DFT results

formula & case & functional & remark & share of O in the valence band edge & share of Ti in the conduction band edge \\
\hline
Ruddlesden-Popper Sr5Ti4O13 with 4 Ca for Sr in 2 formula units & lowest arrangement found, stress-free, space group C2221 & r2SCAN+rVV10 & not checked against measurements & 0.98 & 0.94 \\
(Nd, Al) co-substituted perovskite SrTiO₃ (2 Nd on Sr sites and 2 Al on Ti sites per 8 formula units) & one SQS realization, zero-stress geometry, s.g. Cm & r2SCAN+rVV10 & not checked against measurements; 4f levels left out & 0.97 & 0.95 \\